When Pb2SnCs3Br9 [P-3m1, No. 164] is calculated with vdW-DF-C09, the calculated bandgap energy is 0.9 eV. We ran GGA-PBE on SbGaSe2Te [R3m] and found that its calculated bandgap energy is 0.0 eV.